| Compound | Symmetry | Case | Theory | Remark | Result |
|---|---|---|---|---|---|
| gas-phase reaction CoBr2 + H2 → CoHBr + HBr | - | - | CCSD(T)//PBE0-D3(BJ) | not checked against measurements | reaction enthalpy change, ΔH_rxn (298 K) 156.3 kJ mol⁻¹ |
| gas-phase reaction Se(SiMe3)2 + H2O → Se(SiMe3)(OH) + SiHMe3 | - | - | r²SCAN-D4//PBE0-D3(BJ) | not checked against measurements; the barrier from the reactants' complex may be much higher | ΔH^‡ at 298 K for one step, referenced to isolated reactants 364.2 kJ mol⁻¹ |
| rock-salt ScS | Fm-3m | - | r²SCAN + Boltzmann transport with electron-phonon scattering | this method missed its lab check | phonon-limited electrical resistivity at 295 K 32.7 μΩ-cm; EMFP at 295 K (ρλ product / phonon-limited resistivity) 2.64 nm |
| slab model of the tetragonal ZrO2 (112) surface (P42/nmc, free-standing, 7 cation layers) | - | indices in the a, b, c = 3.6, 3.6, 5.2 Å setting, adsorbate-free | HSE06 on r²SCAN+rVV10 geometries | not checked against measurements | surface energy σ (mean of both faces) 1.54 J m⁻²; total energy relative to the bulk m-phase (P21/c) 602.7 meV per cation; bulk energy difference ΔE, parent phase minus monoclinic (P21/c) phase 95.3 meV per cation; unsigned vacuum potential jump ΔV_vac between opposite faces 0.00 eV |
| LaPd2In | P63/mmc | r2SCAN structure | PBEsol + Boltzmann transport with a constant mean free path | the same calculation in r2SCAN missed its lab check | n_H(295 K) from the magnitude of the mean Hall coefficient 3.52 ×10²² cm⁻³; μ_H/λ at 295 K (mean free path λ in nm) 1.24 cm2/V·s |
| the aqueous equilibrium [In(H2O)6]³⁺ + C2H3N4⁻ ⇌ [In(C2H4N4)(OH)(H2O)4]²⁺ + H2O | - | ligand, in any protonation state: 3-amino-1,2,4-triazole | PBE0-D3(BJ)/SMD//B3LYP-D4 with 12 explicit outer waters | the same calculation in ωB97M-V/SMD missed its lab check; the method's mean absolute error on like measurements is 2.2 log units | log₁₀ K_bind (25 °C) 11.8 |
| gaseous TiF2(NH2) | - | name: amidodifluorotitanium | ωB97M-V//ωB97X-D3(BJ) | a ground state's spin is unsure; spin-contaminated | Ti 3d character of the excess-electron orbital in the relaxed anion 69 %; Ti 4s character of the excess-electron orbital in the relaxed anion 27 %; rms radius of the added electron's orbital at the anion equilibrium geometry 1.6 Å |
| a-HfO2 (6.7 OH/nm²) | - | reaction OH* + Si(nBu)(OH)3 → C4H11O3Si* + H2O (Si(nBu)(OH)3 = butyltrihydroxysilane), simulation cell cross-section 1.19 nm² | r²SCAN+rVV10 | this method missed its lab check on barriers; a lower path may exist; one patch of a glass that a learned potential made | transition-state energy relative to the adsorbed state 0.51 eV; E_TS relative to the separated reactants -1.46 eV |
| formation of CH3COOH and Si(SiH3)(OSiH3)3 from CH3C(O)OOH and Si(SiH3)2(OSiH3)2 in aqueous solution | - | un-ionized molecules at 1 M in pure water, without explicit solvation | PBE0-D3(BJ)/SMD//B3LYP-D4 | checked against only a few measurements | ΔG of reaction (25 °C) -522.8 kJ mol⁻¹ |
| bare (0001) face of cobalt | - | reaction Ru(tmm)(CO)3 → Ru(tmm)(CO)2* + CO* (Ru(tmm)(CO)3 = tricarbonyl(trimethylenemethane)ruthenium), 10 Pa gas pressure, 0.84 nm² cell | transition-state theory on rev-vdW-DF2//r²SCAN+rVV10 | this method missed its lab check on sticking probabilities; the adsorbed molecule has a nearly broken bond; the product can fall back, so it assumes a further step that takes 1 s | common logarithm of the net per-site reaction rate in s⁻¹ at 150 °C, competition from other reactions ignored 3.4; common logarithm of the net per-site reaction rate in s⁻¹ at 250 °C, competition from other reactions ignored 2.7; common logarithm of the net per-site reaction rate in s⁻¹ at 350 °C, competition from other reactions ignored 2.1; common logarithm of the net per-site reaction rate in s⁻¹ at 450 °C, competition from other reactions ignored 1.7 |
| (Gd, Ta) co-doped monoclinic ZrO2 (P21/c) with 3.12% Gd and 3.12% Ta on the cation sites | - | cell and ions relaxed to zero stress, single Zr30GdTaO64 SQS cell | PBEsol | not checked against measurements | mean optical dielectric constant 5.31 |
| thermal ALD of Mo on Mo(110) from Mo(acac)3, then B2H6 | - | doses: 10 Pa for 2 s then 100 Pa for 10 s, with 5 s purges, acac: acetylacetonate | a mean-field microkinetic model on RPBE//rev-vdW-DF2 (worse than guessing on published processes) | this model missed its lab check; the precursor already loosens a ligand as it lands; the model has no sink for the precursor's carbon, so any that stays limits growth; no growth of Mo, with solid MoB2 favoured; that may be false, as this functional puts deposition too far uphill | net GPC (Mo, 100 °C) 0.00 atoms/nm² |
| amorphous In-Ga oxide (In:Ga = 1:2) | - | Ga atom (bonded to 5 O at 1.83 to 2.19 Å), defect-free, quenched sample 1 | HSE06 on r²SCAN geometries | such values missed their lab check; a learned potential made the glass | nuclear quadrupole coupling constant C_Q of ⁷¹Ga 14.3 MHz |
| a-SiO2 (4.1 OH/nm²) | - | reaction [C2H3O2]* + HfCp2Cl2 → Cl* + [C2H3O2]Hf(C5H5)2Cl (HfCp2Cl2 = dichlorobis(cyclopentadienyl)hafnium) at a full inhibitor layer of acetic acid (bound by AcOH + OH* → C2H3O2* + H2O; 3.4 per nm²), 10 Pa gas pressure, 1.45 nm² cell | transition-state theory on optB88-vdW//r²SCAN+rVV10 | not checked against measurements; a spectator ligand has slipped on or left its metal; from a constrained structure, not a true saddle; one patch of a glass that a learned potential made; the slab has a lower form; with estimated vibrations | Arrhenius activation energy of the surface reaction starting from the adsorbed state at 250 °C 2.12 eV; log10 of the forward rate constant from the adsorbed state (s⁻¹) at 250 °C -9.8; log10(k_−1/s⁻¹) for the reverse step at 250 °C 1.8; decadic logarithm of the reaction probability per incident molecule at 250 °C -17.3 |
| dissociative electron ionisation of an isolated RuHF molecule giving neutral RuH, F⁺ and 2 outgoing electrons | - | - | PBE0-D3(BJ)//ωB97X-D3(BJ) | not checked against measurements; a ground state's spin is unsure | thermochemical threshold at 0 K 21.73 eV |
| gaseous GeH3(OMe) | - | name: methoxygermane | ωB97X-D3(BJ) | - | smallest germanium–hydrogen internuclear separation (central atom to ligand) 1.528 Å; longest centre–ligand distance r_max(Ge–H) 1.539 Å; internuclear separation R(Ge–O) 1.779 Å; smallest H–Ge–H valence angle 110 deg; widest angle at germanium between two Ge–H bonds 112 deg; H-Ge-O bond angle (min.) 105 deg |